Within DFT (r2SCAN), CuO [I4/m] is found to have an in-plane (ab) hole effective mass of 3.5 m₀ and a m$_h$* (∥ c) of 0.88 m₀. Experimentally, CuO (monoclinic, C2/c) has a hole mass of 0.5 m_e (polycrystal, 4.2 K, polaron mass, photoexcited holes, 35 GHz, cyclotron resonance).
V$_6$FeAl [Amm2] was studied in DFT (r2SCAN), where its mean combined spin moment of each Fe atom and the polarization it induces equals 1.68 μ_B.
Within DFT (r2SCAN), V6Ru5Rh [C2/m] is found to have a d$_{NN}$(V–V) of 2.47 Å, a V–Ru nearest-neighbor distance of 2.48 Å and a V–Rh nearest-neighbor distance of 2.62 Å.
Within r2SCAN+U, Tl$_2$FeHfO$_6$ [R3] is found to have a Tl 6s orbital occupancy per atom of 1.0, a barycentre of the filled part of the Tl 6s band referenced to the Fermi energy of -5.67 eV, a Tl 6p orbital occupancy per atom of 0.7, a barycentre of the filled part of the Tl 6p band referenced to the Fermi energy of -4.50 eV, a Fe 3d orbital occupancy per atom of 5.6 and a barycentre of the filled part of the Fe 3d band referenced to the Fermi energy of -6.94 eV.